Simulation summary

Within DFT-LDA, MoTiS₂Te₂ [P6̄m2] (fixed ZrMoS₂Te₂ cell) is found to have a density of electronic states g(E) within roughly 0.2 eV on either side of the Fermi level of 0.696 states/eV per atom and a largest local magnetic moment (spin contribution) of 0.000 μB. Mo₆Ti₇ [R3̄m] (biaxially strained by +0.75% in the (0001) plane) was studied in MACE-MPA-0 (machine-learned potential), where its strain energy per atom equals 1.652 meV/atom and its mean biaxial stress (tension positive) equals 2.075 GPa. Nb₂Na₂Se₃S [P3m1] was studied in r2SCAN meta-GGA, where its ΔH_f equals -1.26 eV per atom. Within r2SCAN+D3(BJ), C₃H₅As₃O₈ [Cmc2₁] is found to have a volume of 11.1 Å3/atom. Within BEEF-vdW, Ga₄Sb₃N [Pm3̄m] (remark: without LO-TO splitting) is found to have an ω_max(Γ) of 176 cm-1. Within rev-vdW-DF2, cyclohexasulfur (S) (biaxially strained by +0.75% in the (0001) plane) is found to have an orientationally averaged effective hole mass (harmonic average) of 2.142 m_0, a strain energy per atom of 0.073 meV/atom and a mean biaxial stress (tension positive) of 0.281 GPa. Co₅FePt₆ [Immm] was studied in r2SCAN meta-GGA, where its density of electronic states g(E) within roughly 0.4 eV on either side of the Fermi level equals 0.823 states/eV per atom, its electron spin polarization in an energy window around E_F equals -67.45 % and its largest local magnetic moment (spin contribution) equals 3.295 μB. Within QSGW, TiSiO₄ [I4₁/a] (uniaxial [110] strain of +4.5%, laterally clamped) is found to have a calculated band-gap energy of 4.85 eV. Hg3ZnS4 [Amm2] (on the lattice of Hg3ZnSe4) was studied in Stillinger-Weber (force field) (remark: doubtful: a control may not isolate what it is meant to, or may not be quite as described), where its Hill-averaged shear modulus G_H equals 26.06 GPa and its VRH-averaged elastic modulus E equals 66.65 GPa. CsCl-type PuS was studied in r2SCAN meta-GGA, where its ΔH_f equals -2.03 eV per atom. Experiment gives PuS (Fm-3m) a formation enthalpy of -105 kcal/mol (298 K). YAgSn2S4 [P2/m] was studied in SevenNet-l3i5 (machine-learned potential), where its ΔH_f equals -0.79 eV per atom. C4H7BrINO2 [Cc] was studied in r2SCAN meta-GGA, where its volume equals 14.0 Å3/atom. Ga₂CuIr₂CrMn₂ [P4̄m2] was studied in DFT (PBEsol) (remark: doubtful), where its volume equals 13.1 Å3/atom. Within DFT (PBEsol), Ru4IrRhSi2 [P-4m2] (on the lattice of Fe4IrRhSi2) is found to have a net spin moment of 0.35 μB per atom. Within HSE06 hybrid DFT, Cu₅MgBaP₂ [P4/mmm] (fixed BaMgNi₅P₂ cell) is found to have a calculated band-gap energy of 0.00 eV. Kr [Fm3̄m] was studied in HSE06+BSE, where its optical transition energy (median) equals 10.08 eV.